DFT results

GeTa [I-4m2], on the lattice of GaGe / GGA-PBEsol / average distance from each atom to its closest neighbor: 2.645 angstrom / avg. NN distance at the Ta site (6 neighbors): 2.692 angstrom
CdF3K [P4/mmm], on the lattice of KCoF3 / r²SCAN / average distance from each atom to its closest neighbor: 2.180 angstrom / avg. NN distance at the Cd site (6 neighbors): 2.017 angstrom
Br3ClCs4 [Cmmm], -1.5% biaxial strain in the (001) plane, other dimensions held / GGA-PBE / average distance from each atom to its closest neighbor: 3.695 angstrom / shortest Cl nearest-neighbour distance: 3.676 angstrom / largest Cl–ligand distance in the first coordination shell: 3.676 angstrom
ferroelectric LiNbO3 [R3c], +6.75% shear strain between [1-100] and [0001] / GGA-PBE / average distance from each atom to its closest neighbor: 1.903 angstrom / shortest O nearest-neighbour distance: 1.847 angstrom / largest O–ligand distance in the first coordination shell: 2.298 angstrom
HfO4Zr [P21/c], +3.38% shear strain between [001] and [010] / DFT-LDA / average distance from each atom to its closest neighbor: 2.058 angstrom / shortest Hf nearest-neighbour distance: 2.040 angstrom / largest Hf–ligand distance in the first coordination shell: 2.091 angstrom
NiPd2PtSi4 [P4mm], -3.6% biaxial strain in the (001) plane, other dimensions held / GGA-PBEsol / average distance from each atom to its closest neighbor: 2.377 angstrom / shortest Pd nearest-neighbour distance: 2.421 angstrom / largest Pd–ligand distance in the first coordination shell: 2.802 angstrom
O2Te [P212121] / GGA-PBEsol (remark: doubtful) / average distance from each atom to its closest neighbor: 1.901 angstrom
rutile F2Fe [P42/mnm] / r²SCAN (remark: doubtful) / average distance from each atom to its closest neighbor: 1.976 angstrom